First-principles data

Within r2SCAN meta-GGA, a (112)-oriented Pt$_{2}$CuAl surface (I4/mmm, #139) is found to have a CO$_{2}$ adsorption energy ΔE$_{ads}$ in the molecular state from r2SCAN of -0.40 eV.
a (100)-oriented Ni$_{3}$GaN surface (Pm$\bar{3}$m, #221) was studied in r2SCAN meta-GGA, where its CO$_{2}$ adsorption energy ΔE$_{ads}$ in the molecular state from r2SCAN equals -0.23 eV.
The (112) surface of Pt2ZnAl (I4/mmm) was studied in r2SCAN meta-GGA, where its CO$_{2}$ adsorption energy ΔE$_{ads}$ in the molecular state from r2SCAN equals -0.31 eV.
a (10$\bar{1}$0)-oriented Ni$_{6}$HgIn surface (P$\bar{6}$m2, #187) was studied in r2SCAN meta-GGA, where its CO$_{2}$ adsorption energy ΔE$_{ads}$ in the molecular state from r2SCAN equals -0.22 eV.